{"formula": "a-HfO2–Nb2O5 (91.3 mol% HfO2, 8.7 mol% Nb2O5)", "xc": "r2SCAN+rVV10", "remark": "a learned potential made the glass", "Cahill-Pohl minimum thermal conductivity at 300 K [W/(m K)]": 0.92, "Cahill-Pohl minimum thermal conductivity at high temperature [W/(m K)]": 1.0, "longitudinal speed of sound [km/s]": 4.82, "transverse speed of sound [km/s]": 2.53}
{"formula": "a-SiO2–La2O3–MgO (67.1 mol% SiO2, 22 mol% La2O3, 11 mol% MgO)", "xc": "r2SCAN+rVV10", "remark": "a learned potential made the glass", "Cahill-Pohl minimum thermal conductivity at 300 K [W/(m K)]": 0.88, "Cahill-Pohl minimum thermal conductivity at high temperature [W/(m K)]": 0.98, "longitudinal speed of sound [km/s]": 5.04, "transverse speed of sound [km/s]": 2.61}
{"formula": "a-ZrO2–La2O3–HfO2 (45.1 mol% ZrO2, 22 mol% La2O3, 32.9 mol% HfO2)", "xc": "r2SCAN+rVV10", "remark": "a learned potential made the glass", "Cahill-Pohl minimum thermal conductivity at 300 K [W/(m K)]": 0.87, "Cahill-Pohl minimum thermal conductivity at high temperature [W/(m K)]": 0.97, "longitudinal speed of sound [km/s]": 5.07, "transverse speed of sound [km/s]": 2.50}
{"formula": "a-Ta2O5–Al2O3–HfO2 (27.9 mol% Ta2O5, 27.1 mol% Al2O3, 45 mol% HfO2)", "xc": "r2SCAN+rVV10", "remark": "a learned potential made the glass", "Cahill-Pohl minimum thermal conductivity at 300 K [W/(m K)]": 0.93, "Cahill-Pohl minimum thermal conductivity at high temperature [W/(m K)]": 1.0, "longitudinal speed of sound [km/s]": 4.85, "transverse speed of sound [km/s]": 2.59}
{"formula": "a-TiO2–SiO2–Nb2O5 (43.5 mol% TiO2, 38.8 mol% SiO2, 17.6 mol% Nb2O5)", "xc": "r2SCAN+rVV10", "remark": "a learned potential made the glass", "Cahill-Pohl minimum thermal conductivity at 300 K [W/(m K)]": 0.99, "Cahill-Pohl minimum thermal conductivity at high temperature [W/(m K)]": 1.1, "longitudinal speed of sound [km/s]": 5.39, "transverse speed of sound [km/s]": 3.00}
{"formula": "a-SiO2–Al2O3–ZnO–BaO (50.8 mol% SiO2, 13 mol% Al2O3, 23.7 mol% ZnO, 12.4 mol% BaO)", "xc": "r2SCAN+rVV10", "remark": "a learned potential made the glass", "Cahill-Pohl minimum thermal conductivity at 300 K [W/(m K)]": 0.94, "Cahill-Pohl minimum thermal conductivity at high temperature [W/(m K)]": 1.1, "longitudinal speed of sound [km/s]": 5.31, "transverse speed of sound [km/s]": 2.88}
{"formula": "amorphous Zn63In26Sn11 oxide", "xc": "r2SCAN+rVV10", "remark": "a learned potential made the glass", "Cahill-Pohl minimum thermal conductivity at 300 K [W/(m K)]": 0.93, "Cahill-Pohl minimum thermal conductivity at high temperature [W/(m K)]": 1.0, "longitudinal speed of sound [km/s]": 5.13, "transverse speed of sound [km/s]": 2.50}
{"formula": "a-Ga12Te14Se74 (at.%)", "xc": "r2SCAN+rVV10", "remark": "a learned potential made the glass; its conductivities tend to be high", "Cahill-Pohl minimum thermal conductivity at 300 K [W/(m K)]": 0.26, "Cahill-Pohl minimum thermal conductivity at high temperature [W/(m K)]": 0.26, "longitudinal speed of sound [km/s]": 2.22, "transverse speed of sound [km/s]": 1.18}
{"formula": "a-Al0.42Si0.36Hf0.22O1.28N0.34", "xc": "r2SCAN+rVV10", "remark": "a learned potential made the glass", "Cahill-Pohl minimum thermal conductivity at 300 K [W/(m K)]": 1.2, "Cahill-Pohl minimum thermal conductivity at high temperature [W/(m K)]": 1.4, "longitudinal speed of sound [km/s]": 6.15, "transverse speed of sound [km/s]": 3.44}
{"formula": "a-Ge8As28Te40Se24 (at.%)", "xc": "r2SCAN+rVV10", "remark": "a learned potential made the glass; its conductivities tend to be high", "Cahill-Pohl minimum thermal conductivity at 300 K [W/(m K)]": 0.25, "Cahill-Pohl minimum thermal conductivity at high temperature [W/(m K)]": 0.25, "longitudinal speed of sound [km/s]": 2.18, "transverse speed of sound [km/s]": 1.18}
{"formula": "amorphous Ge34Sb13S30Te23", "xc": "r2SCAN+rVV10", "remark": "a learned potential made the glass; its conductivities tend to be high", "Cahill-Pohl minimum thermal conductivity at 300 K [W/(m K)]": 0.34, "Cahill-Pohl minimum thermal conductivity at high temperature [W/(m K)]": 0.35, "longitudinal speed of sound [km/s]": 2.75, "transverse speed of sound [km/s]": 1.53}
{"formula": "a-In2O3–MgO (83.5 mol% In2O3, 16.5 mol% MgO)", "xc": "r2SCAN+rVV10", "remark": "a learned potential made the glass", "Cahill-Pohl minimum thermal conductivity at 300 K [W/(m K)]": 0.93, "Cahill-Pohl minimum thermal conductivity at high temperature [W/(m K)]": 1.0, "longitudinal speed of sound [km/s]": 5.19, "transverse speed of sound [km/s]": 2.59}